Calculated properties

* Ta3Ru4Ga [P4/mmm]: DFT-r2SCAN avg. Im ε_inter for λ from 800 to 2500 nm 22